Simulation summary

Ga dangling bond back-bonded to three N atoms near the interface of SiO2 on the polar faces of Al0.25Ga0.75N, 0.6 Å into the Al0.25Ga0.75N from interface 1, the metal face, (0001), of Al0.25Ga0.75N against SiO2, total charge 0, reaction: among the atoms of Ga-H + NH3, a step that breaks Ga-H, Ga-O and N-H and forms Al-N, Al-H, Ga-O and H-H by HISS (remark: one path at one site in one model; the H2 is bound to the site; not checked against measurements) -> energy of the initial state with respect to a lone neutral passivated site and a free NH3 molecule -1.87 eV, relative energy of the final state (zero = neutral passivated site alone + NH3 gas) -0.48 eV
a C dangling bond (backed by three Si) near the interface of SiO2 on the polar faces of 4H-SiC, 0.8 Å into the 4H-SiC from interface 2, the C face, (000-1), of 4H-SiC against SiO2, total charge 0, reaction: C-H + NH3 → C-NH2 + H2 by HISS (remark: one path at one site in one model; an end point may not be fully relaxed; not checked against measurements) -> energy of the initial state with respect to a lone neutral passivated site and a free NH3 molecule 0.31 eV, transition-state energy relative to the isolated neutral passivated site and gas-phase NH3 5.53 eV, relative energy of the final state (zero = neutral passivated site alone + NH3 gas) 2.06 eV